Calculated properties

According to PET-OMAD-S (machine-learned potential), rock-salt germanium monosulfide (space group Fm-3m) (remark: doubtful: it includes the strain energy of another functional's geometry) has a formation enthalpy of -0.3 eV per atom. In experiments on GeS (orthorhombic, Pnma), the formation enthalpy is -69 kJ/mol.
At the r2SCAN level, Ge2SiN4 (space group Cc) (+2.25% shear strain between [010] and [001]) shows a strain-induced change in total energy of 1.859 meV/atom and a τ_shear of 2.447 GPa.